DFT results

SevenNet-l3i5 (machine-learned potential) run on Ta3Nb2Ag [P4/mmm] (remark: doubtful: it relaxed to a cell whose proportions differ from the given one's by over 8%) finished: compression modulus = 184 GPa
SevenNet-l3i5 (machine-learned potential) run on orthorhombic Nb2TaTi [No. 47] finished: compression modulus = 160 GPa
PBEsol run on rhombohedral ZnCdLi2As2 [No. 160] finished: compression modulus = 56 GPa
PBEsol run on Zr3CoZn2 [P4/mmm] (remark: not the ground state; doubtful) finished: compression modulus = 131 GPa
r²SCAN run on InAlPBi [P2221] finished: compression modulus = 54 GPa
PBEsol run on tetragonal WTiGe [No. 107] finished: compression modulus = 198 GPa
PBEsol run on K2TeO4 [I-42m] finished: compression modulus = 18 GPa
rev-vdW-DF2 run on tetragonal BiSnO2Cl [No. 107] finished: compression modulus = 47 GPa